{"formula": "Si", "case": "Al–Se defect pair (Al_Si–Se_Si), charge 0, spin 1/2, about C3v symmetry, nucleus: Si with 3 Si at 2.34 Å and 1 Se at 2.50 Å, with the most spin, mean of 3 alike", "xc": "PBEsol on HSE06 geometries", "remark": "probably depends on the cell's size", "net spin on the atom (in its Voronoi cell) [electrons]": 0.095}
{"formula": "(101)-oriented alpha-cristobalite SiO2 with 4.9 Q3 Si-OH surface sites per nm²", "case": "band of the rock of CH3 bonded to C (the lower in wavenumber of 2 such; 4 modes per cell) at the reacting site after the step O-H* + Ru(EtCp)(dmpd) → O-Ru(dmpd)* + EtCpH (dmpd = 2,4-dimethylpentadienyl), cell area 1.6 nm²", "xc": "rev-vdW-DF2", "remark": "not checked against measurements; the product may have lower forms", "infrared intensity (per cell, field normal to the surface) [km/mol]": 53}